Computed values

* SrNbSb₂ in R3̄m, no. 166: DFT-PBEsol formation energy from the elements -0.42 eV/atom
* Ru₃PtNi₂ in Cmmm, no. 65: DFT-PBEsol formation energy from the elements 0.15 eV/atom
* Rh2CoSb in I4/mmm: hybrid DFT (HSE06) formation energy from the elements -0.61 eV/atom
* In₄PAsSb₂ in Ama2, no. 40: PET-OMAD-S (machine-learned potential) formation energy from the elements -0.11 eV/atom
* CrIn₁₂ in Im3̄, no. 204: DFT-PBEsol (remark: not the ground state) formation energy from the elements 0.09 eV/atom
* Hf2Zr4MnSn2 in Amm2: rVV10 (remark: doubtful: it includes the strain energy of another functional's geometry) formation energy from the elements -0.27 eV/atom
* K₂YAsO₄ in P2/m, no. 10: DFT (LDA) (remark: doubtful: it includes the strain energy of another functional's geometry) formation energy from the elements -2.23 eV/atom
* Sn3Si3N8 in C2: DFT-PBEsol (remark: doubtful: two programs disagree under PBEsol) formation energy from the elements -0.44 eV/atom
* VHfTaS₆ in R3̄, no. 148, 100% unlike-species pairs, R3̄ ordering: SevenNet-0 (machine-learned potential) (remark: doubtful: it includes the strain energy of another functional's geometry) formation energy from the elements -1.13 eV/atom
* Hf₃Ta₄N₇ in C2/m, no. 12: r2SCAN+SOC formation energy from the elements -1.40 eV/atom
* Mg₃HgZnTe₅ in R3m, no. 160: DFT-PBEsol formation energy from the elements -0.58 eV/atom
* C₇H₅As in Pc, no. 7: r2SCAN+D3(BJ)-ATM formation energy from the elements 0.25 eV/atom
* NbCo₄Ge₃ in I4/mmm, no. 139: DFT-PBEsol formation energy from the elements -0.19 eV/atom
* Sn₄C₂TeSe in P6̄m2, no. 187: N12 (remark: doubtful: it relaxed to a cell whose proportions differ from the given one's by over 8%) formation energy from the elements 0.60 eV/atom
* Rb₂AuRhF₆ in Fm3̄m, no. 225: BLYP (remark: doubtful: it includes the strain energy of another functional's geometry) formation energy from the elements -2.03 eV/atom
* ZrPd₅In in P4/mmm, no. 123: MACE-MPA-0 (machine-learned potential) formation energy from the elements -0.60 eV/atom